Computed values

We ran r2SCAN+rVV10 on the reaction O-SiH2(NEt2)* + H2O → O-SiH(NEt2)(OH)* + H2 (co-reactant's ligand exchange; following O-H* + SiH2(NEt2)2 → O-SiH2(NEt2)* + HNEt2; the grafted Si is bonded to one O of the surface) on OH-terminated α-cristobalite SiO2(101) with 4.9 OH nm⁻² as single silanols (1.63 nm² cell) and found that its calculated HOMO–LUMO gap of the thin slab before reaction (including surface states) is 5.19 eV, its calculated HOMO–LUMO gap of the thin slab at the TS (including surface states) is 4.84 eV and its calculated thin-slab band gap including surface states after the reaction and removal of any gaseous product is 4.92 eV.
We ran r2SCAN+rVV10 on the etch step (*Ge)3GeH + F(g) → (*Ge)3Ge• + HF(g) (F• taking H) on Ge(111), with one H on each top Ge atom (1.25 nm² cell) and found that its shift in the out-of-plane dipole per cell relative to the pre-step surface (positive toward vacuum, after reaction and loss of any volatile product) is -0.03 e Å.
When an O atom (bonded to 1 In, 1 Ga and 1 Zn; 3.34 Å from the defect) at interstitial H (charge -1; as a hydroxyl; nearest metals Zn at 2.6 Å, In at 2.7 Å, Ga at 3.4 Å, Ga at 3.5 Å and Zn at 3.6 Å) in a-InGaZnO4 (low density, 5.24 g/cc) is calculated with HSE06 on r2SCAN geometries (remark: such values missed their lab check; a learned potential made the glass; metals trap two of the electrons, and in HSE06 such forms are almost never as stable as charge +1; includes a lasting rearrangement of the glass), the ¹⁷O C_Q is 3.98 MHz.
We ran HSE06-D3//r2SCAN+rVV10 on HBr on fluorinated cubic bixbyite In2O3(111) at 10.1 F nm⁻² (coverage 0.56 per nm², reacted: split into Br (on In) and H (on F), 1 Br-H bond opened) (remark: not checked against measurements; one of several forms of this termination; other products may be lower) and found that its reactive adsorption energy relative to the gas-phase molecule (negative = exothermic) is -1.85 eV.
When the reaction HCOOH* → HCO* + OH* on Ru(10-15) precovered with 1.2 dmbd per nm² (1.69 nm² cell, dmbd: 2,3-dimethylbutadiene) is calculated with harmonic transition-state theory on rev-vdW-DF2 (remark: this method missed its lab check on clean surfaces' barriers), the log₁₀(k_−1/s⁻¹), reverse step, per site with θ = 1 for each reacting adsorbate, T = 300 °C is -0.9.
We ran DD-r2SCAN on a Fe interstitial defect (Fe_i) in GaAs (net spin 4 μB at charge +2 and 3 μB at charge +1, in a metastable form at charge +1) (remark: such values missed their lab check) and found that its full width at half maximum of the emission band at 0 K for electron capture at charge +2 is 0.12 eV and its luminescence band width at 0 K for capture of a hole by the defect with charge +1 is 0.12 eV.
When the reaction Si2Cl6 → SiCl3* + SiCl3* (dissociative adsorption; SiCl3 = trichlorosilyl) on uncovered rutile TiO2(110) (1.15 nm² cell) is calculated with r2SCAN+rVV10 (remark: not checked against measurements; sensitive to the slab's thickness), the energy change on going from the separated reactants to the product is -1.74 eV.
We ran r2SCAN on r2SCAN+rVV10 geometries on a C atom (in C6H17HfN2O; bonded to 3 H and C; one of 2 alike) of the adsorbed product of the step O-Hf(NEtMe)3* + H2O → O-Hf(NEtMe)2(OH)* + HNEtMe (earlier: Hf(NEtMe)4 binds at O-H and loses NEtMe as HNEtMe) on hydroxylated hexagonal La2O3(0001) surface at a coverage of 10.0 OH nm⁻² (coverage 0.83 per nm²) (remark: one of several forms of this termination; the surface is metastable, as it has a lower form; the product may have lower forms) and found that its net Bader charge of the carbon atom in the ground state is 0.02 e and its range of initial-state C 1s core-level shifts among like atoms (max − min) is 0.28 eV.
When an O atom (bonded to 4 Zn; 3.55 Å from the defect) at interstitial H (charge +1; as a hydroxyl; nearest metals Zn at 2.4 Å, Zn at 2.5 Å, Zn at 2.5 Å, Zn at 2.6 Å and Zn at 2.8 Å) in a-Ga-Zn-O (cation ratio Ga:Zn = 1:5) is calculated with LAK on r2SCAN geometries (remark: such values missed their lab check; a learned potential made the glass; includes a lasting rearrangement of the glass; the sign means little, as η is near 1), the ¹⁷O C_Q is -2.38 MHz.
We ran DFT-HSE06 on Re incorporated on the Si sublattice (Re_Si) in zinc-blende SiGe [F-43m] (an ordered alloy, charge +1, spin 1, about Td symmetry, nucleus: Re with 4 Ge at 2.46 Å, part of the defect and with the most spin) (remark: a mean over unlike nuclei or directions) and found that its Voronoi spin population of the atom is 1.903 electrons, its s-projected spin magnetization within the atom's PAW sphere is 0.031 electrons, its p-orbital spin population in the atom's PAW sphere is 0.005 electrons and its N_d↑ − N_d↓ in the atom's PAW sphere is 1.662 electrons.
We ran DFT (LDA) on polar o-Hf0.5Zr0.5O2 co-doped on the cation sublattice with Sr (6.25%) and Ta (12.5%) (stress-free, one quasi-random Hf13Zr13Ta4Sr2O64 cell, single domain, axis 1 the long one and 3 along the polarization as counted from fluorite) (remark: not checked against measurements) and found that its stiffness tensor element c11 is 370 GPa, its stiffness tensor element c22 is 382 GPa, its stiffness tensor element c33 is 390 GPa, its stiffness tensor element c23 is 139 GPa, its stiffness tensor element c13 is 131 GPa and its stiffness tensor element c12 is 156 GPa.
We ran LAK with a full core hole on r2SCAN geometries on an O atom (of a hydroxyl; neighbours Zn at 1.93 Å (which has 4 O), Zn at 1.94 Å (4 O); H at 0.983 Å; 0.98 Å from the defect) at interstitial H (charge +1; as a hydroxyl; nearest metals Zn at 2.4 Å, Ga at 2.5 Å, Zn at 2.5 Å, In at 2.9 Å and In at 3.1 Å) in non-crystalline In–Ga–Zn oxide with [In]:[Ga]:[Zn] = 3:2:1 (1 eV broadening, energy scale calibrated to ZnO's measured peak) (remark: such values missed their lab check; a learned potential made the glass) and found that its leading-edge position of the O K-edge XAS at σ_abs = 0.25 Mb is 533.42 eV, its O K-edge XAS intensity-weighted average energy (IWAE, 528–548 eV) is 539.48 eV, its location of the 1st of 3 maxima in the O K-edge absorption cross-section is 538.1 eV, its energy of the 2nd of 3 peaks in the O K-edge XANES is 540.6 eV and its O K-edge absorption peak energy (3rd of 3 peaks) is 543.6 eV.
When the Ag–Mg complex (Ag_Zn–Mg_Zn) in ZnO (charge 0, spin 1/2, about C1 symmetry) is calculated with DD-PBE0 on HSE06 geometries, the total spin population on the Ag atoms is 0.44 electrons, the total spin population on the Mg atoms is 0.00 electrons, the total spin population on the O atoms is 0.54 electrons and the total spin population on the Zn atoms is 0.02 electrons.
When CCCHCC adsorbed on Al/Co-terminated CoAl(110) precovered with 4.4 O per nm² (0.91 nm² cell) is calculated with rev-vdW-DF2 (remark: the layer rearranges into a lower form than its reference), the shortest adsorbate-to-substrate C–Co bond distance is 1.89 Å, the shortest adsorbate-to-substrate C–Al bond distance is 2.37 Å, the longest intra-adsorbate C-C bond length is 1.41 Å and the d(C–H) in the adsorbate is 1.09 Å.
When S incorporated on the O sublattice (S_O) in ZrSiO4 [I41/amd] (in the growth that favours it most, with chemical potentials relative to the elements of -0.29 eV for S and -3.34 eV for O) is calculated with r2SCAN with HSE06 band edges (remark: an unsure finite-size correction; not checked against measurements), the defect formation energy of the +4 charge state for E_F at the valence band edge is -3.60 eV.
We ran r2SCAN with a full core hole on an O atom (neighbours Ga at 1.83 Å (which has 5 O), Ga at 1.93 Å (6 O), Zn at 2.10 Å (4 O), Ga at 2.12 Å (5 O); 3.88 Å from the defect) at an O vacancy (charge +2; the missing O was bonded to 1 In, 1 Ga and 1 Zn; nearest metals Zn at 2.2 Å, In at 2.4 Å, Ga at 2.7 Å, Ga at 3.2 Å and Ga at 3.8 Å) in non-crystalline In–Ga–Zn oxide with [In]:[Ga]:[Zn] = 1:4:1 (remark: such values missed their lab check; a learned potential made the glass) and found that its shift in the O K-edge absorption threshold with respect to the same atom without the defect is 0.23 eV and its centre-of-gravity shift of the O K-edge absorption spectrum with respect to the same atom in the defect-free cell is 0.16 eV.
When an Ar interstitial defect (Ar_i) in Ir [Fm-3m] (most stable site, Ar next to 4 Ir) is calculated with DFT-r2SCAN, the closest Ar-Ir contact is 2.11 Å and the d(Ar–nearest ideal Ir site) is 1.67 Å.
When the reaction Rh(acac)(CO)2(g) → Rh(s) + CH2C(OH)CHCO(g) + 1/2 C2H2(g) + 2 CO(g) + H2(g) (acac: acetylacetonate) is calculated with rev-vdW-DF2 (remark: this method missed its lab check, putting depositions too far uphill), the reaction energy (electronic) is 5.05 eV, the Gibbs free energy of reaction at 200 °C and 1 bar partial pressure of each gas is 2.16 eV, the Gibbs free energy of reaction at 300 °C and 1 bar partial pressure of each gas is 1.65 eV and the Gibbs free energy of reaction at 400 °C and 1 bar partial pressure of each gas is 1.14 eV.
When the S–Zn complex (S_P–Zn_Ga) in GaP (in its lowest form at each charge) is calculated with DD-r2SCAN (remark: not checked against measurements), the lowest principal value of the force dipole tensor at defect charge q = 0 (positive when it dilates the crystal) is -0.2 eV, the second-largest principal component of the elastic dipole tensor for charge state 0 (positive if the defect expands the lattice) is 0.1 eV and the P_1 in the 0 charge state (elastic dipole principal values ordered P_1 ≥ P_2 ≥ P_3, positive for dilatation of the crystal) is 0.1 eV.
We ran DFT-r2SCAN on Tl on Si's site at the 30° Shockley partial in Si [Fd-3m] (Burgers vector 1/6⟨112⟩, line along ⟨110⟩, glide plane (111), core structure: glide set, with its core atoms paired along the line, one defect per 15.4 Å of line) (remark: this method missed its lab check) and found that its defect–dislocation interaction energy, attraction counted as positive, Fermi energy 0.14 eV above the valence band edge is 0.71 eV and its defect–dislocation interaction energy, attraction counted as positive, Fermi energy 0.73 eV above the valence band edge is 0.52 eV.
We ran DFT-HSE06 on the Li–Ti complex (Li_Ga–Ti_Ga) in β-Ga2O3 [C2/m] (charge +2, spin 3/2, on the Ga site with 4 O at a mean 1.84 Å and the Ga site with 6 O at a mean 2.00 Å, about Cs symmetry, nucleus: O with 1 Li at 1.89 Å and 2 Ga at 1.89 to 2.01 Å, 2.99 Å from the atom with the most spin, mean of 2 alike) (remark: the ground state is unsure) and found that its ¹⁷O HFC principal value A_ii (lowest in magnitude) is 21.0 MHz, its ¹⁷O principal hyperfine coupling constant (middle by magnitude) is 21.4 MHz, its ¹⁷O principal hyperfine coupling constant (largest in magnitude) is -103 MHz and its core-polarisation term of the isotropic ¹⁷O HFCC is 35.6 MHz.
We ran r2SCAN+rVV10 on o-Hf0.5Zr0.5O2 (Pca2₁, polar) with 3.12% of O sites vacant and uncompensated ((111) film at 0% biaxial strain, one quasi-random Hf16Zr16O62 cell, uniform polarization reversal with oxygen crossing the cation planes, through Pbcm) and found that its transition-state cell volume normalised by the number of cation sites is 32.64 Å3 and its calculated band gap (at the transition state) is 2.08 eV.
When a free-standing 1.1 nm thick (100) film of AuAl2 [Fm-3m] (7 atomic layers, both faces Al-terminated, 300 K, current along [001]) is calculated with PBEsol + non-self-consistent spin-orbit coupling on rescaled r2SCAN geometries (remark: not checked against measurements), the Sharvin conductance per unit width with E_F shifted by -0.2 eV is 9.57 G₀/nm, the Sharvin conductance per unit width with E_F shifted by -0.1 eV is 10.3 G₀/nm, the Sharvin conductance per unit width with E_F shifted by +0.1 eV is 10.2 G₀/nm and the Sharvin conductance per unit width with E_F shifted by +0.2 eV is 9.85 G₀/nm.
We ran r2SCAN+rVV10 on a short-circuited NbN(111)/Al0.86Sc0.14N(0001)/NbN(111) capacitor with a wurtzite film and N-terminated electrodes (8 cation planes thick, ordered alloy with zigzag chains of the rarer cation, rock-salt NbN strained to fit the film, single domain) (remark: not checked against measurements; an electrode reconstructed; an interface reacted) and found that its electric field across the film thickness (negative when opposing the polarisation) is -3.3 MV/cm.